compound; symmetry; system; theory; remark; valence band maximum below the vacuum level [eV]
(0 1 0)-oriented Ag1 Te2 Tl3 surface; No. 14; t_film = 11.1 Å; sX-LDA; doubtful: differences from other cells or methods may come from unequal k-meshes, smearings or other settings; 4.9
(1 0 0)-oriented Li1 Na1 O2 Zn1 surface; No. 12; t_film = 15.8 Å; SCAN+rVV10; -; 4.2
Ca1 Cl1 O1; No. 12; sheet, 1-layer-thick film; r²SCAN+D3(BJ); -; 7.7
(0 1 0)-oriented Ca6 S5 surface; No. 12; t_film = 17.9 Å; DFT-PBEsol; -; 2.9
(1 1 0)-oriented As1 Ba4 Se2 surface; No. 63; t_film = 8.7 Å; r²SCAN+SOC; -; 2.0
Tl2ZrBr6; C2/m; (110) surface, 11.9 Å film; TM; doubtful: the cells may differ in a second way, such as a distortion that only some of them made, so their differences needn't come from the stated change; 6.8
Bi2 F8 Ni1; No. 12; sheet, layer count 2; DFT-HSE06; not the ground state; 9.2
Ga3N2P; P3m1; (11-20) surface, 5.1 Å film; DFT (LDA); -; 5.4
(1 0 0)-oriented Br1 Cs2 N3 surface; No. 127; t_film = 9.4 Å; DFT-HSE06; -; 5.7
F6 In1 Rh1; No. 12; sheet, 1-layer-thick film; r²SCAN+D3(BJ); -; 7.6
(11-20)-oriented K1 Sc1 Se2 surface; No. 166; t_film = 5.9 Å; DFT-r2SCAN; -; 4.5
La2CoRhO6; R-3; (11-20) surface, 5.6 Å film; DFT-r2SCAN; -; 4.9
KAcSeTe; R3m; (11-20) surface, 4.6 Å film; DFT-r2SCAN; -; 4.9
(10-10)-oriented At3 Cs1 K2 surface; No. 164; t_film = 4.5 Å; DFT-HSE06; -; 5.5
InGaSSe; Pmn21; (100) surface, 9.7 Å film; DFT-r2SCAN; -; 5.7
(1 0 0)-oriented In1 O8 V2 Y1 surface; No. 119; t_film = 10.5 Å; TM; -; 7.3
Gd1 I1 S1; -; sheet; DFT-PBEsol; -; 6.5
(0 1 0)-oriented ordered Cs0.2Rb0.8Br surface; No. 71; t_film = 10.4 Å; SCAN+rVV10; -; 6.0
(0 1 0)-oriented Bi1 F5 Sr1 surface; No. 15; t_film = 8.0 Å; WC; -; 6.2
Cs2Y2S3Te; P3m1; (11-20) surface, 6.2 Å film; DFT-r2SCAN; -; 3.9
(11-20)-oriented Be1 Mg1 Te3 Zn1 surface; No. 156; t_film = 6.4 Å; DFT-HSE06; -; 6.0
Cu2 Mo1 Se4; No. 121; sheet, layer count 2; rVV10; -; 5.3
Ag2HfCl6; P-31m; sheet, 1 layer; r²SCAN+D3(BJ); -; 7.1
Mn2Sn3O8; C2/m; (110) surface, 10.5 Å film; DFT-HSE06; -; 6.9